AM05 predicts that neutral Se on the Te site in rhombohedral NbRb₃SeTe₃ in R3m (32-site supercell, all Δμ = 0 relative to the elemental phases) (remark: doubtful: it includes the strain energy of another functional's geometry) has an E_form of -0.6 eV.
r2SCAN+rVV10 gives a neutral Ti interstitial in Mg6TiO8 in Fm-3m (30-atom cell, from the pure elements) an E_form of 0.3 eV.
r2SCAN+SOC predicts that a neutral W vacancy defect (next to 9 Al and 3 Cu) in trigonal Al₈CuAgW₂ in P312 (36-site supercell, all Δμ = 0 relative to the elemental phases) (remark: doubtful: it includes the strain energy of another functional's geometry) has an E_form of 1.3 eV.
r2SCAN+rVV10 predicts that a neutral Te self-interstitial in trigonal W₂Nb₂STe₇ in P3m1 (36-site supercell, all Δμ = 0 relative to the elemental phases) (remark: doubtful: the cell, or its vacuum, may be too small for this result) has an E_form of 2.0 eV.
HSE gives neutral Al on the Ti site (next to 3 Al, 3 Cu and 6 Ti) in trigonal Al₃CuTi₂ in P3m1 (24-site supercell, all Δμ = 0 relative to the elemental phases) (remark: doubtful: it includes the strain energy of another functional's geometry) an E_form of -0.6 eV.
AM05 predicts that neutral In on the P site (site 4 of 6) in monoclinic GaIn₇P₆As₂ in Pm (32-site supercell, all Δμ = 0 relative to the elemental phases) (remark: doubtful: it includes the strain energy of another functional's geometry) has an E_form of 2.1 eV.
r2SCAN+rVV10 gives a neutral Se-on-Pb antisite (site 2 of 2) in Pb3SSe2 in C2/c (36-atom cell, from the pure elements) an E_form of 2.5 eV.
GGA-PBEsol gives a neutral Pt-on-Sc antisite (11-fold site) in Sc6PtTe2 in P31m (27-atom cell, from the pure elements) an E_form of 0.1 eV.
HSE predicts that a neutral N vacancy defect (site 4 of 4) in triclinic VZr₄CN₄ in P1 (30-site supercell, all Δμ = 0 relative to the elemental phases) (remark: doubtful: it includes the strain energy of another functional's geometry) has an E_form of 3.2 eV.
LDA gives a neutral O vacancy defect (site 4 of 4) in monoclinic TiGe₃O₈ in P2/m (48-site supercell, all Δμ = 0 relative to the elemental phases) (remark: doubtful: it includes the strain energy of another functional's geometry) an E_form of 5.5 eV.
LAK predicts that a neutral N self-interstitial in trigonal VNb₂HfN₄ in P3m1 (32-site supercell, all Δμ = 0 relative to the elemental phases) (remark: doubtful: it includes the strain energy of another functional's geometry) has an E_form of 5.3 eV.
r2SCAN-L predicts that neutral interstitial N in tetragonal AlPt₃Y₂Si₄ in P4̄m2 (30-site supercell, all Δμ = 0 relative to the elemental phases) (remark: doubtful: it includes the strain energy of another functional's geometry) has an E_form of 0.3 eV.